## Ra2SrMoO6 (space group P21)
r2SCAN results
net magnetic moment μ: 0.00 μB/atom

## ZnCo₃O₄ (space group Pm)
r2SCAN+U results
maximum atomic magnetic moment μ_max: 2.47 μB
μ0M: 0.00 T
ferromagnetic stabilization energy relative to the lowest competing magnetic order: -45 meV per magnetic atom